Crystal & System & Method & Remark & Computed bandgap energy (at the transition state) [eV] \\
\hline
Nd-substituted wurtzite GaN (8.33% cation-site substitution) & zero stress, one Ga$_{44}$Nd$_{4}$N$_{48}$ SQS supercell, coherent switching path through the planar layered-hexagonal structure & HSE06 on r2SCAN+rVV10 geometries & 4f levels left out & 2.5 \\